| crystal | system | method | remark | quadrupole coupling C_Q of ¹⁷O [MHz] |
|---|---|---|---|---|
| amorphous form of InGaZnO4 | O atom (bonded to 2 In and 1 Ga; 3.17 Å from the defect) at interstitial H (charge +1; as a hydroxyl; nearest metals Zn at 2.5 Å, Ga at 2.5 Å, In at 2.6 Å, In at 3.4 Å and In at 3.4 Å) | LAK on r2SCAN geometries | such values missed their lab check; a learned potential made the glass | 5.30 |